Task: estimate the PBE+D3(BJ) result for VPtTe4 (P2/m) ([001] axis strained by +1.5%, remaining dimensions unchanged).
Answer: mean distance to the nearest neighbour 2.701 Å, shortest distance from Te to its first shell of neighbours 2.684 Å and longest distance from Te to its first shell of neighbours 2.750 Å

Q: What does DFT (PBEsol) give for MgCdZn2O4 (Cm) ([010] axis strained by +3%, remaining dimensions unchanged)?
A: The mean distance to the nearest neighbour is 2.012 Å, the shortest distance from Zn to its first shell of neighbours is 1.968 Å and the longest distance from Zn to its first shell of neighbours is 2.050 Å.

Task: estimate the r2SCAN meta-GGA result for La2ScAlO6 (C2/m) (+3% biaxial (100) strain at constant perpendicular cell length).
Answer: mean distance to the nearest neighbour 2.067 Å, shortest distance from La to its first shell of neighbours 2.439 Å and longest distance from La to its first shell of neighbours 2.561 Å

Q: What does DFT (PBEsol) give for Ta3NbO10 (Amm2) (+1.5% uniaxial strain along [100], other dimensions held)?
A: The mean distance to the nearest neighbour is 1.870 Å, the shortest distance from Nb to its first shell of neighbours is 1.853 Å and the longest distance from Nb to its first shell of neighbours is 2.003 Å.

Q: What does DFT (PBEsol) give for HfZr2N3 (C2/m) (shear strain of +6.75% between the [100] and [010] directions)?
A: The mean distance to the nearest neighbour is 2.215 Å, the shortest distance from Hf to its first shell of neighbours is 2.198 Å and the longest distance from Hf to its first shell of neighbours is 2.287 Å.

Task: estimate the DFT (PBEsol) result for HfSnO4 (P21/c) (cell parameters taken from HfVO4).
Answer: mean distance to the nearest neighbour 2.005 Å and mean distance from the Sn site to its 6 nearest neighbours 2.010 Å

Task: estimate the DFT (PBEsol) result for SrCu2N2 (P2/m) (+1.5% biaxial (010) strain at constant perpendicular cell length).
Answer: mean distance to the nearest neighbour 2.041 Å, shortest distance from N to its first shell of neighbours 1.846 Å and longest distance from N to its first shell of neighbours 2.026 Å

Task: estimate the DFT (PBEsol) result for hexagonal gallium monophosphide (shear strain of +5.4% between the [0001] and [11-20] directions).
Answer: mean distance to the nearest neighbour 2.341 Å, shortest distance from P to its first shell of neighbours 2.341 Å and longest distance from P to its first shell of neighbours 2.366 Å

Q: What does DFT (PBEsol) give for PbSrTiSnO6 (P4/mmm) (cell parameters taken from PbSrZrSnO6)?
A: The mean distance to the nearest neighbour is 2.193 Å and the mean distance from the Ti site to its 6 nearest neighbours is 2.024 Å.

Task: estimate the DFT (PBE) result for a nanosheet of Mo2S3Se (biaxial strain ε∥ = +1%).
Answer: mean distance to the nearest neighbour 2.438 Å, height between the outermost atoms 3.262 Å, shortest distance from S to its first shell of neighbours 2.412 Å and longest distance from S to its first shell of neighbours 2.428 Å

Q: What does DFT (PBE) give for Ta3Nb3Ru2C4 (P-3m1) ([1-100] axis strained by +2%, remaining dimensions unchanged)?
A: The mean distance to the nearest neighbour is 2.286 Å, the shortest distance from Ru to its first shell of neighbours is 2.759 Å and the longest distance from Ru to its first shell of neighbours is 3.174 Å.

Task: estimate the DFT (PBE) result for Rb2AgCrF6 (Fm-3m) ([110] axis strained by -3%, remaining dimensions unchanged).
Answer: mean distance to the nearest neighbour 2.195 Å, shortest distance from F to its first shell of neighbours 1.932 Å and longest distance from F to its first shell of neighbours 1.937 Å

Q: What does DFT (PBEsol) give for Sn2Ge5Si (P3m1) (shear strain of +3.38% between the [11-20] and [1-100] directions)?
A: The mean distance to the nearest neighbour is 2.512 Å, the shortest distance from Si to its first shell of neighbours is 2.480 Å and the longest distance from Si to its first shell of neighbours is 2.588 Å.

Q: What does DFT (PBEsol) give for MgLuIn3Tl3 (P-4m2) (+1% biaxial strain in the (001) plane, other dimensions held)?
A: The mean distance to the nearest neighbour is 3.242 Å, the shortest distance from Tl to its first shell of neighbours is 3.242 Å and the longest distance from Tl to its first shell of neighbours is 3.350 Å.

Q: What does DFT-LDA give for Ge2SiN4 (P21/m) (+3% biaxial (001) strain at constant perpendicular cell length)?
A: The mean distance to the nearest neighbour is 1.799 Å, the shortest distance from N to its first shell of neighbours is 1.742 Å and the longest distance from N to its first shell of neighbours is 1.877 Å.

Task: estimate the DFT (PBE) result for vanadium trialuminide (VAl3) (I4/mmm) (cell parameters taken from TiAl3).
Answer: mean distance to the nearest neighbour 2.719 Å and mean distance from the V site to its 12 nearest neighbours 2.831 Å

Q: What does DFT (PBE) give for K2TaNbO6 (Pmm2) (remark: doubtful: the cell's symmetry or starting geometry may have kept it from a lower structure)?
A: The mean distance to the nearest neighbour is 2.119 Å, the shortest distance from Nb to its first shell of neighbours is 1.856 Å and the longest distance from Nb to its first shell of neighbours is 2.250 Å.

Task: estimate the DFT (PBE) result for Co4Ag3Al7 (P3m1) (cell parameters taken from Co4Cu3Al7).
Answer: mean distance to the nearest neighbour 2.461 Å and mean distance from the Ag site to its 12 nearest neighbours 2.743 Å

Task: estimate the DFT (PBEsol) result for KBe2BO3F2 (R-3c) ([0001] axis strained by +2.4%, remaining dimensions unchanged).
Answer: mean distance to the nearest neighbour 1.603 Å, shortest distance from F to its first shell of neighbours 1.536 Å and longest distance from F to its first shell of neighbours 1.536 Å

Task: estimate the DFT (PBEsol) result for a sheet of CdSnS3 (+1.5% biaxial strain in its plane).
Answer: mean distance to the nearest neighbour 2.548 Å, height between the outermost atoms 6.091 Å, shortest distance from Sn to its first shell of neighbours 2.616 Å and longest distance from Sn to its first shell of neighbours 2.670 Å

Q: What does DFT (PBE) give for InBSF4 (F-43m) (on the lattice of InBSeF4)?
A: The mean distance to the nearest neighbour is 1.886 Å and the mean distance from the S site to its 20 nearest neighbours is 3.108 Å.

Q: What does r2SCAN meta-GGA give for MgCo6P4 (P-6m2) (+2% uniaxial strain along [0001], other dimensions held)?
A: The mean distance to the nearest neighbour is 2.255 Å, the shortest distance from Mg to its first shell of neighbours is 2.697 Å and the longest distance from Mg to its first shell of neighbours is 2.821 Å.

Task: estimate the r2SCAN meta-GGA result for a nanosheet of HfSn2S5Se (biaxial strain ε∥ = -0.75%).
Answer: mean distance to the nearest neighbour 2.561 Å, height between the outermost atoms 3.137 Å, shortest distance from Se to its first shell of neighbours 2.652 Å and longest distance from Se to its first shell of neighbours 2.745 Å

Q: What does DFT (PBEsol) give for MnAuNiIn (F-43m) (shear strain of +2.25% between the [110] and [001] directions)?
A: The mean distance to the nearest neighbour is 2.670 Å, the shortest distance from In to its first shell of neighbours is 2.695 Å and the longest distance from In to its first shell of neighbours is 2.725 Å.